First-principles data

## h-BN strained by (−1, −1)% with C substituting for B at (-1,0) and (1,1) and for N at (-1,-1) and (0,0)
r2SCAN Berry phase and orbital centroids results
dipole moment difference between excited and ground states: 5.37 D